Simulation summary

Formula  Space group  System  Theory  Remark  CBM effective mass [mₑ]
AlB₂P₃  I4̄m2  -  PBE  doubtful  0.36
Ge₂SnSi₃N₈  Cm  -  PBE  -  0.33
Ge₂SSe  P2₁/m  two-dimensional crystal, 2-layer  GLLB-SC  -  0.26
sodium tantalum niobium oxide (Na₂TaNbO₆)  R3  -  PBE  -  0.63
In₂PBr  Pmn2₁  two-dimensional crystal, 1L  PBE+D3(BJ)  doubtful: the gap is so narrow that the bands may be inverted  0.28
tin zinc oxide (Sn₂ZnO₃)  P2₁/m  -  PBE+D3  -  0.53
SnGe3Se2Te2  Pm  -  GLLB-SC  -  0.23
SnGeBi₄Te₈  C2/m  -  vdW-DF-C09  -  0.12
InGaAl2O6  R3  -  PBEsol  -  0.29
cesium potassium cadmium chloride (CsKCd₂Cl₆)  Fm3̄m  -  TPSS  -  0.26
Sb4S3Se3  Pmn21  -  PBE+D3(BJ)  -  0.43
aluminum indium oxide (AlInO₃)  R3c  -  LDA  -  0.31
B₆N₃AsP₂  P31m  -  GFN1-xTB (tight binding)  -  0.65
InGaSe2  P63mc  -  GLLB-SC  -  0.11
magnesium cadmium zinc oxide (Mg₂CdZn₃O₆)  R3  -  vdW-DF2  -  0.21
hafnium titanium tin oxide (Hf₂TiSnO₈)  P2  -  PBEsol+U  doubtful  1.28
MoSeTe  P3̄m1  two-dimensional crystal, 4-layer  LDA  -  0.59
2H beta-gallium(II) selenide  -  two-dimensional crystal, 3-layer  PBE+D3(BJ)  -  0.13
cesium rubidium hydride (Cs₃RbH₄)  Pm3̄m  -  r2SCAN  -  0.50
Mg₄TeSe₃  P4̄3m  -  PBE  -  0.21
Li₄Zn₄AsP₃  P4̄3m  -  LAK  -  0.31
HfGe₂Si₃N₈  Cm  -  LDA  -  0.38
LiPSe₂  Cc  -  PW91  -  0.39
scandium gallium oxide (ScGaO₃)  R32  -  r2SCAN  -  0.48